formula  symmetry  system  functional  remark  result
one Ne atom on free-standing monolayer 1H-MoS2 with a vacancy of one Mo and three of its S neighbours (cut from the upper face)  -  at the transition state for passing through  r2SCAN+rVV10  the defect has reconstructed, with an atom moved to another site  harmonic wavenumber of the guest with the sheet held still (highest mode) 317 cm-1; harmonic wavenumber of the guest with the sheet held still (2nd highest mode) 180 cm-1; imaginary wavenumber along the path with the sheet held still 117 cm-1
AlN(10-10), with one NH2 on each top Al and one H on each top N  -  band of the N-H stretch of weakly hydrogen-bonded NH bonded to Al and Hf (one mode per cell) at the reacting site after the step N-H* + Hf(NMe2)4 → N-Hf(NMe2)3* + HNMe2, 0.9 nm² cell  r2SCAN+rVV10  noisy force constants; the product may have lower forms  harmonic wavenumber 3401 cm-1; harmonic wavenumber with D in place of H 2481 cm-1
third intermediate in the aqueous cleavage of the Si-O bond of SiF3-OHf(OH)3 (a cluster model of a silicate of Hf) by OH⁻  -  3 further explicit waters, etchant at 1 mol/L, associative path; at this point: adduct  B3LYP-D4/C-PCM  -  Si-O distance (bond to the leaving group) 1.854 Å
amorphous indium gallium zinc oxide with an atomic ratio of In:Ga:Zn = 1:1:2  -  O atom (bonded to 1 In and 3 Zn; 3.53 Å from the defect) at an O vacancy (charge 0; the missing O was bonded to 2 In and 2 Zn; nearest metals Zn at 1.6 Å, In at 1.9 Å, In at 2.4 Å, Zn at 2.6 Å and Ga at 3.3 Å)  LAK on r2SCAN geometries  such values missed their lab check; a learned potential made the glass  quadrupole coupling C_Q of ¹⁷O 2.75 MHz
hexagonal La2O3  P-3m1  Zr on La's site next to a vacancy of O, charge -2, spin 3/2, on the O site with 4 La at a mean 2.39 Å, about C3v symmetry, nucleus: La with 6 O at 2.39 to 2.99 Å, with the most spin, mean of 3 alike  DD-PBE0 on HSE06 geometries  hardly checked against measurements for such a metal; the orbital term is left out, and may be large; the isotropic part lacks core polarization  isotropic ¹³⁹La hyperfine coupling a 62.6 MHz; axial ¹³⁹La hyperfine coupling b (A∥ = a + 2b) 5.74 MHz
amorphous Ga2O3 (a-Ga2O3)  -  O atom (bonded to 3 Ga; 2.90 Å from the defect) at an O vacancy with one H 2.9 Å away (charge -1; as H on metal; the missing O was bonded to 3 Ga; the metals nearest to the vacant site are Ga at 1.3 Å, Ga at 1.6 Å, Ga at 2.6 Å, Ga at 3.5 Å and Ga at 3.5 Å)  LAK on r2SCAN geometries  such values missed their lab check; a learned potential made the glass; metals trap two of the electrons  quadrupole coupling C_Q of ¹⁷O 4.65 MHz
hydroxylated HfO2(-111) of the monoclinic phase, with 2.3 terminal and 2.3 bridging OH groups per nm²  -  reaction O-H* + GeCl4 → O-GeCl3* + HCl (first ligand exchange), 1.31 nm² cell  RPBE//r2SCAN+rVV10  not checked against measurements  adsorption energy before reaction (negative if bound) 0.50 eV; reaction energy (from the separated reactants to the separated products, at the best site found) 0.45 eV
bilayer of GaSe-type Ga2SeTe (Te-Ga-Ga-Se from the bottom) on SnSe2 in AbC BccB stacking  -  sites lettered from the bottom, anions in capitals, strained to a common lattice  rev-vdW-DF2  not checked against measurements; rough, as the gap is nearly or fully closed  electrostatic potential step (vacuum above minus below) 141.2 mV; interlayer shear mode of rigid layers 14.3 cm-1; interlayer breathing mode of rigid layers 25.5 cm-1
amorphous In-Ga-Zn oxide (In:Ga:Zn = 2:3:1)  -  O atom (bonded to 1 In and 2 Ga; to 2 In and 2 Ga without the defect; 2.22 Å from the defect) at an O vacancy holding two H (charge +2; as one H on metal and a hydroxyl; the missing O was bonded to 2 In and 2 Ga; nearest metals Ga at 1.9 Å, Ga at 2.4 Å, In at 2.5 Å, In at 3.0 Å and In at 3.4 Å)  DFT (r2SCAN)  not checked against measurements; a learned potential made the glass; without the cell's charged background, about 0.2 eV higher per unit of positive charge; with the core hole its sign may differ  initial-state O 1s binding-energy shift (relative to its element's mean in the defect-free film) 0.14 eV; initial-state O 1s binding-energy shift (relative to the same atom without the defect) 0.61 eV
cleavage of SiH3Cl* into SiH2Cl* + H* on a δ-Ni2Si(100) slab (cell axes b < a < c) terminated by Ni and pre-covered by 5.7 Cl per nm²  -  1.05 nm² cell  harmonic transition-state theory on rev-vdW-DF2  this method missed its lab check on clean surfaces' barriers; the barrier may be too high, as the path starts above the reactants' lowest state  log10 of the backward rate constant in s⁻¹ (300 °C, per site at unit coverages) 7.7; log10 of the reaction probability per collision from the gas (300 °C, if the layer doesn't block it) 0.0
amorphous In-Ga oxide (In:Ga = 3:1)  -  O atom (bonded to 4 In; 3.98 Å from the defect) at an O vacancy with one H 3.6 Å away (charge -1; as H on metal; the missing O was bonded to 3 In and 1 Ga; the metals nearest to the vacant site are Ga at 1.3 Å, In at 1.7 Å, In at 2.6 Å, In at 2.6 Å and In at 3.7 Å)  DFT (r2SCAN)  not checked against measurements; a learned potential made the glass; metals trap two of the electrons, and in HSE06 such forms are almost never as stable as charge +1; without the cell's charged background, about 0.2 eV higher per unit of positive charge; with the core hole its sign may differ  initial-state O 1s binding-energy shift (relative to its element's mean in the defect-free film) 0.40 eV; initial-state O 1s binding-energy shift (relative to the same atom without the defect) -0.12 eV
SiF-Si + NH2O⁻ reaction in water (Si–Si cleavage, (111)-like corner of the H-capped Si10 cage)  -  3 further explicit waters, etchant at 1 mol/L, associative path  ωB97M-V/C-PCM//B3LYP-D4  this method missed its lab check  Gibbs energy of the reactant complex relative to the separated reactants (25 °C) 39.1 kJ/mol; Gibbs energy of the first transition state relative to the separated reactants (Si-O forms, 25 °C) 37.8 kJ/mol; Gibbs energy of the first intermediate relative to the separated reactants (adduct, 25 °C) -25.9 kJ/mol; Gibbs energy of the second transition state relative to the separated reactants (Si-O forms and Si-Si breaks, 25 °C) 16.3 kJ/mol; Gibbs energy of the second intermediate relative to the separated reactants (with the bond broken and a new group on the center, 25 °C) 2.4 kJ/mol; Gibbs energy of the third transition state relative to the separated reactants (H transfer, 25 °C) 3.1 kJ/mol
amorphous indium gallium zinc oxide with an atomic ratio of In:Ga:Zn = 1:3:2  -  O atom (bonded to 1 In, 1 Ga and 1 Zn; 2.81 Å from the defect) at interstitial H (charge +1; as a hydroxyl; nearest metals Zn at 2.2 Å, Zn at 2.4 Å, In at 2.6 Å, Zn at 2.6 Å and Ga at 2.9 Å)  DFT (r2SCAN)  not checked against measurements; a learned potential made the glass; without the cell's charged background, about 0.2 eV higher per unit of positive charge; with the core hole its sign may differ  initial-state O 1s binding-energy shift (relative to its element's mean in the defect-free film) 0.02 eV; initial-state O 1s binding-energy shift (relative to the same atom without the defect) 0.07 eV
CH3C(ads) → CH2C(ads) + H(ads) on NiSi(010) (Ni/Si termination, b < a < c)  -  -  rev-vdW-DF2  not checked against measurements  reaction energy (each species adsorbed separately) -0.18 eV
rock salt PbSe  -  substitutional Sb on the Pb site  hybrid DFT (HSE06)  -  distance from the Sb atom to its nearest neighbour, Se (charge +1) 2.66 Å; displacement of the Sb atom from the lattice site (charge +1) 0.23 Å
the gas-phase insertion RuOF4 + SiF2 → RuO(SiF3)F3  -  -  r2SCAN-D4//ωB97X-D3(BJ) (ωB97X-V for some structures)  the same calculation in ωB97M-V missed its lab check on activation energies  activation enthalpy at 298 K (from separated reactants, singlet path) -15.2 kJ/mol